| compound | space group | case | functional | remark | result |
|---|---|---|---|---|---|
| Zr2Nb2CB3 | Cmmm, no. 65 | - | DFT-r2SCAN | - | density 6.590 g cm⁻³; ⟨dNN⟩ 2.336 Å; unit cell dimension a 6.668 Å; lattice constant b 9.405 Å; c-axis length 3.316 Å; average distance from the B site to its 6 nearest neighbors 2.361 Å |
| In6P3As2Sb | Pmm2, no. 25 | - | DFT-PBEsol | without LO-TO splitting | highest Γ-point phonon frequency 306 cm-1 |
| SrHOI | P6_3mc, no. 186 | - | DFT-r2SCAN | - | V/N 23 Å³/atom |
| Hf2SnTe3H6 | Cm | - | DFT (LDA) | - | electronic DOS in a window of about ±0.4 eV centered on the Fermi energy 0.337 states/eV per atom |
| BaPdSnSi2 (barium palladium tin silicide) | I4mm, no. 107 | - | DFT-HSE06 | without LO-TO splitting | highest Γ-point phonon frequency 282 cm-1 |
| Cu3GeS4 | I-42m, no. 121 | - | DFT-r2SCAN | - | heat of formation -0.4 eV/atom |
| TiVC (titanium vanadium carbide) | I4_1md, no. 109 | - | DFT-PBEsol | - | bulk modulus 180 GPa |
| intermetallic ScAgIn | Pm, no. 6 | - | DFT-PBEsol | doubtful: it relaxed to a cell whose proportions differ from the given one's by over 8% | V/N 20 Å³/atom |
| Sr2CoRuFe2Si4 | C222, no. 21 | - | DFT (LDA) | - | calculated bandgap energy 0.0 eV |
| intermetallic MgRhCuSn | F-43m, no. 216 | - | r²SCAN+rVV10 | - | electronic DOS in a window of about ±0.2 eV centered on the Fermi energy 0.380 states/eV per atom; ⟨vF⟩ 8.487 10⁵ m/s; directionally averaged bare plasma frequency 6.885 eV; direction-averaged ρλ 9.034 10⁻¹⁶ Ω m² |
| GaBP2 | P3m1, no. 156 | - | DFT-r2SCAN | - | wavenumber of the lowest-lying optical phonon at the Brillouin zone centre (negative if imaginary) 128.1 cm-1; isotropic average of the lattice thermal conductivity tensor at 300 K 54.77 W/m-K; in-plane (⊥ c) lattice thermal conductivity at 300 K 56.63 W/m-K; κph ∥ c at 300 K 51.06 W/m-K; κl,avg (300 K, no isotope scattering) 59.03 W/m-K |
| intermetallic Mn2FeAl3 | P4/mmm, no. 123 | - | PBEsol+DMFT | - | calculated bandgap energy 0.0 eV |
| HfNb2Te6 (hafnium niobium telluride) | P-31m, no. 162 | - | SCAN+rVV10 | - | heat of formation -0.6 eV/atom |
| KNa2TlBr2Cl2 | P2/m, no. 10 | - | HSE03 | - | polycrystalline transverse sound velocity 1.612 km/s; ΘD (elastic) 172.2 K |
| ordered In0.5Ga0.5S | Pmn2_1, no. 31 | - | PET-OMat-S (machine-learned potential) | doubtful: it relaxed to a cell whose proportions differ from the given one's by over 8%; without LO-TO splitting | highest Γ-point phonon frequency 350 cm-1 |
| intermetallic RhCuAl2 | P6_3mc, no. 186 | - | DFT-HSE06 | - | V/N 14 Å³/atom |
| Sc2ZnSnO6 (scandium zinc tin oxide) | R3, no. 146 | +2% uniaxial strain along [0001], other dimensions held | GW (G0W0@r²SCAN) | - | calculated bandgap energy 5.0 eV |
| Ba3SrAg4Se6 (barium strontium silver selenide) | Cm, no. 8 | - | r²SCAN+D3(BJ)-ATM | - | reciprocal of the direction-averaged inverse hole effective mass 0.503 m_0 |
| GaAl2As2Sb | I-4m2 | - | DFT-PBEsol | - | C13 47.29 GPa; C33 97.05 GPa; C44 44.54 GPa; ν (Hill average) 0.265; empirically estimated Vickers hardness 5.367 GPa; longitudinal wave velocity of the polycrystalline aggregate 5.029 km/s |
| Pb2SnS2Te | P-3m1, no. 164 | +2.4% uniaxial strain along [0001], other dimensions held | DFT-r2SCAN | - | elastic strain energy 3.670 meV per atom; σ (uniaxial, tension positive) 1.754 GPa |
| In2Ga3P2As3 | Imm2, no. 44 | +2% biaxial strain in the (001) plane, other dimensions held | DFT-PBEsol | - | wavenumber of the lowest-lying optical phonon at the Brillouin zone centre (negative if imaginary) 49.32 cm-1 |
| La2CuZnSi2 | P-6m2 | - | PET-OMAD-S (machine-learned potential) | - | heat of formation -0.6 eV/atom |
| Nd3SiN | Pm-3m, no. 221 | - | DFT-HSE06 | doubtful: the cell isn't fully relaxed | electronic DOS in a window of about ±0.2 eV centered on the Fermi energy 0.549 states/eV per atom; spin polarisation near the Fermi level 28.23 %; largest on-site spin moment 3.076 μB |
| CaIn2P2 (calcium indium phosphide) | R-3m, no. 166 | - | revTPSS | - | calculated minimum direct band gap 0.627 eV |